Na₃CeNp₂S₆ (space group C2/m, No. 12)
functional: r2SCAN
largest spin magnetic moment in an atom-centered sphere: 3.62 Bohr magnetons

Tl₃Y₂USe₆ (space group C2/m, No. 12)
functional: r²SCAN+rVV10
largest spin magnetic moment in an atom-centered sphere: 2.64 Bohr magnetons